Cs(NH₃)NH₂ (Pnma), Liᵢ, in equilibrium with the phases into which the crystal would decompose
functional: r2SCAN with HSE06 band edges
E_form at the VBM (q = +1): -1.60 eV
E_form at the VBM (q = 0): 2.20 eV

HgZn₃Te₄ (mercury zinc telluride) (Pmn2₁), (010)-oriented surface, Zn₂Te₂ termination above Te, from the bulk band edges
functional: r2SCAN+rVV10
electron affinity χ: 4.11 eV

AgIn0.733Al0.267O2 (R-3m), random alloy
functional: DFT (r2SCAN)
mixing energy: 32.4 meV atom⁻¹
regular solution parameter Ω: 0.663 eV per shared site
theoretical density: 7.02 g/cm³
(V − V_Vegard)/V_Vegard: -0.1 %

MgO (magnesium oxide), Hᵢ–Hᵢ pair
functional: DFT (r2SCAN)
metastable charge-state transition level (2+/1+) referenced to the VBM: 3.41 eV
metastable charge-state transition level (1+/0) referenced to the VBM: 1.80 eV
metastable charge-state transition level (1−/2−) referenced to the VBM: 4.05 eV

intermetallic Tb₂Cu₂In (110) surface (P4/mbm), Cu termination above Tb₂Cu₂
functional: DFT (r2SCAN)
work function Φ: 4.13 eV

ThGeSe (I4/mmm), (103) surface, ending in Se over Th
functional: DFT (r2SCAN)
work function Φ: 3.81 eV

SrNi₂Te₃O₈Cl₂ (P2₁/c)
functional: r2SCAN+U+rVV10
exfoliation energy per unit area: 19.6 meV/Å²
layer exfoliation energy (ΔE_exf): 36 meV atom⁻¹
ionisation energy of the monolayer: 6.90 eV

AgCuIn₂Te₄ (silver copper indium telluride) (I4̄), (110)-oriented surface, CuInTe₂ termination above Te, from the bulk band edges
functional: hybrid DFT (HSE06)
electron affinity χ: 4.36 eV

FeSb2O6 (P42/mnm), (001) surface, ending in half a plane of FeO2 over SbO2
functional: DFT (r2SCAN)
isotropic surface stress f (tensile positive): 1.2 N/m

cubic Sc₂O₃ (Ia3̄), F_O–Zr_Sc pair
functional: DFT (r2SCAN)
lowest calculated energy vs. the NN pair (charge +2, separation 3.68 Å): -0.27 eV
lowest calculated energy vs. the NN pair (charge +2, separation 3.9 Å): -0.29 eV
lowest calculated energy vs. the NN pair (charge +2, separation 4.16 Å): -0.30 eV
lowest calculated energy vs. the NN pair (charge +2, separation 4.17 Å): -0.30 eV
lowest calculated energy vs. the NN pair (charge +2, separation 4.18 Å): -0.29 eV
lowest calculated energy vs. the NN pair (charge +2, separation 4.2 Å): -0.28 eV

Si, Cu interstitial migration, q=0, unpaired electrons: 1
functional: DFT (r2SCAN)
remark: At the lowest form or the saddle a carrier is only weakly bound, and spreads over much of the supercell
three-dimensional diffusion barrier: 0.18 eV

rock-salt AgCl (311) surface (Fm3̄m), half a plane of Cl termination above Ag
functional: DFT (r2SCAN)
isotropic surface stress f (tensile positive): 0.2 N/m

HfZrO₄ (hafnium zirconium oxide) (P2₁), F_O, site 2a at 0.43 0.14 0.37
functional: r2SCAN with HSE06 band edges
charge-state transition level (1+/0) referenced to the VBM: 4.94 eV
charge-state transition level (1+/0) under the CBM: 0.77 eV

LaAgOTe (P4/nmm), F_Te
functional: r2SCAN with HSE06 band edges
remark: further charges may be stable
number of unpaired spins in charge state +1: 0.00
number of unpaired spins in charge state 0: 1
number of unpaired spins in charge state -1: 0.00
number of unpaired spins in charge state -3: 0.00

Ca₂ZnCrN₄ (calcium zinc chromium nitride) (Pmn2₁), (110)-oriented surface, Zn termination above N, from the bulk band edges
functional: DFT (r2SCAN)
electron affinity χ: 2.48 eV

Ho₂CuGe₆ (holmium copper germanide) (Amm2), (001)-oriented surface, 2 Ge termination above 2 Ge and Cu
functional: DFT (r2SCAN)
work function Φ: 4.39 eV